## ZrSiO4 [I41/amd], interstitial H, charge -1, C2h symmetry, local vibrational mode: the highest of 2
r2SCAN meta-GGA results
fraction of the mode's kinetic energy localized on the defect's H atom: 0.97
inclination to the c axis of the motion of the hydrogen atom in the defect: 60 deg

## 2H-molybdenum disulphide, N on the S site next to Re on the Mo site (NS–ReMo), 2H polytype, at the measured lattice, charge 0, Cs symmetry, local vibrational mode: the 4th highest of 4, mostly of atoms other than the defect's N, in a phonon gap
r2SCAN meta-GGA results
mode KE fraction on one Mo at 2.03 Å from defect N (higher of 2 values): 0.24
fraction of the mode's kinetic energy on a Mo atom 2.03 Å from the defect's N atom (smaller fraction of 2 such atoms): 0.24
mode KE fraction on one Re (2.01 Å from defect N): 0.06

## zinc(II) oxide (ZnO), Li on the Zn site next to Si on the Zn site (LiZn–SiZn), charge +1, Cs symmetry, local vibrational mode: the 3rd highest of 8 found about its light atoms
r2SCAN meta-GGA results
remark: further local modes may be missing
fraction of the mode's kinetic energy localized on the defect's Si atom: 0.45
mode kinetic energy fraction on O at 1.67 Å from the defect Si atom (higher value of 2 such neighbors): 0.29
kinetic energy distribution (KED) fraction for the more weakly contributing of 2 O atoms located 1.67 Å from the defect Si: 0.23
inclination to the c axis of the motion of the silicon atom in the defect: 89 deg

## gallium(III) nitride (GaN), Ca on the Ga site next to an interstitial F atom (Ca_{Ga}–F_{i}), charge -2, Cs symmetry, local vibrational mode: the 5th highest of 8 found about its light atoms, mostly of atoms other than the defect's F, in a phonon gap
r2SCAN meta-GGA results
remark: further local modes may be missing
squared amplitude of the normalised mass-weighted eigenvector on one N atom at a distance of 2.40 Å from the defect F: 0.36
modal KE fraction (nearby N, higher value of 2): 0.15
fraction of the mode's kinetic energy on a nearby N atom (smaller contribution of 2 such atoms): 0.14
fraction of the mode's kinetic energy localized on the defect's F atom: 0.08
mode KE fraction on one Ca (2.07 Å from defect F): 0.07

## aluminum nitride (AlN), Ge on the Al site next to an interstitial H atom (Ge_{Al}–H_{i}), charge 0, Cs symmetry, local vibrational mode: the highest of 3, mainly a stretch of Ge-H
r2SCAN meta-GGA results
fraction of the mode's kinetic energy localized on the defect's H atom: 0.97
inclination to the c axis of the motion of the hydrogen atom in the defect: 81 deg

## rhombohedral LaAlO3 [R-3c], N on O's site next to a vacancy of Al, charge +2, C1 symmetry, local vibrational mode: the highest of 3 found about its light atoms
r2SCAN meta-GGA results
fraction of the mode's kinetic energy localized on the defect's N atom: 0.51
squared amplitude of the normalised mass-weighted eigenvector on one O atom at a distance of 1.26 Å from the defect N: 0.32
squared amplitude of the normalised mass-weighted eigenvector on one O atom at a distance of 1.27 Å from the defect N: 0.16
inclination to the c axis of the motion of the nitrogen atom in the defect: 79 deg

## cubic yttria, Zr on the Y site next to an interstitial H atom (Zr_{Y}–H_{i}), charge 0, C1 symmetry, local vibrational mode: the 2nd highest of 3
r2SCAN meta-GGA results
fraction of the mode's kinetic energy localized on the defect's H atom: 0.97
angle between ⟨111⟩ and the displacement of the defect H atom: 18 deg

## indium(III) phosphide (InP), interstitial O atom (O_{i}), charge 0, C1 but nearly Cs symmetry, local vibrational mode: the 4th highest of 5 found about its light atoms, mostly of atoms other than the defect's O
r2SCAN meta-GGA results
remark: the defect has a further local mode, which wasn't calculated; may lie within the host's longitudinal optical band
mode KE fraction on one P (1.58 Å from defect O): 0.65
modal KE fraction (nearby In, higher value of 2): 0.04
fraction of the mode's kinetic energy on a nearby In atom (smaller contribution of 2 such atoms): 0.03

## 4H-silicon carbide, Mg on the Si site next to vanadium on the Si site, 4H polytype, charge 0, Cs symmetry, local vibrational mode: the 2nd highest of 3, mostly of atoms other than the defect's Mg, in a phonon gap
r2SCAN meta-GGA results
mode KE fraction on one C (2.08 Å from defect Mg): 0.55
squared amplitude of the normalized mass-weighted eigenvector on a Si atom close to the defect: 0.06
fraction of the mode's kinetic energy localized on the defect's Mg atom: 0.03

## CuAu-I ordered GaInAs2, Ga vacancy next to an interstitial H atom (V_{Ga}–H_{i}), In and Ga in alternate (001) planes (the real alloy is mostly random), charge -2, Cs symmetry, local vibrational mode: the 2nd highest of 3, a bend or wag of H across its bond to As
r2SCAN meta-GGA results
fraction of the mode's kinetic energy localized on the defect's H atom: 0.97
inclination to the c axis of the motion of the hydrogen atom in the defect: 37 deg

## zircon-type hafnium orthosilicate, N on the O site next to P on the Si site (NO–PSi), charge 0, Cs symmetry, local vibrational mode: the highest of 2, mainly a stretch of P-N
r2SCAN meta-GGA results
fraction of the mode's kinetic energy localized on the defect's N atom: 0.67
fraction of the mode's kinetic energy localized on the defect's P atom: 0.22
inclination to the c axis of the motion of the nitrogen atom in the defect: 55 deg

## zinc-blende GaAs [F-43m], B on Ga's site next to Te on As's site, charge +1, C3v symmetry, local vibrational mode: the 2nd highest of 2
r2SCAN meta-GGA results
fraction of the mode's kinetic energy localized on the defect's B atom: 0.93
angle between ⟨111⟩ and the displacement of the defect B atom: 0 deg

## m-hafnia, W on the Hf site next to an interstitial H atom (W_{Hf}–H_{i}), charge 0, C1 symmetry, local vibrational mode: the highest of 3, mainly a stretch of W-H
r2SCAN meta-GGA results
fraction of the mode's kinetic energy localized on the defect's H atom: 0.99

## zinc telluride (ZnTe), Al on the Zn site next to P on the Te site (AlZn–PTe), charge 0, C3v symmetry, local vibrational mode: the highest of 6 found about its light atoms, shared by the defect's Al and P
r2SCAN meta-GGA results
remark: the defect has a further local mode, which wasn't calculated; further local modes may be missing
fraction of the mode's kinetic energy localized on the defect's Al atom: 0.52
fraction of the mode's kinetic energy localized on the defect's P atom: 0.47
angle between ⟨111⟩ and the displacement of the defect Al atom: 0 deg

## aluminum arsenide (AlAs), As vacancy next to an interstitial H atom (V_{As}–H_{i}), charge -1, Cs symmetry, local vibrational mode: the highest of 5, mainly a stretch of Al-H
r2SCAN meta-GGA results
fraction of the mode's kinetic energy localized on the defect's H atom: 0.98
angle between ⟨111⟩ and the displacement of the defect H atom: 14 deg